We ran LAK on r2SCAN geometries on an O atom (bonded to 3 In and 1 Ga at 1.88 to 2.33 Å) in amorphous In-Ga-O with In:Ga = 1:1 (non-defective cell, melt-quench realization 1) (remark: such values missed their lab check; a learned potential made the glass) and found that its oxygen-17 quadrupolar coupling C_Q is -2.26 MHz. When an O atom (bonded to 2 In, 1 Ga and 1 Zn at 1.87 to 2.44 Å) in a-InGaZnO (In:Ga:Zn = 1:1:2) (non-defective cell, melt-quench realization 5) is calculated with r2SCAN (remark: such values missed their lab check; a learned potential made the glass), the oxygen-17 quadrupolar coupling C_Q is 4.77 MHz and the quadrupolar asymmetry is 0.58.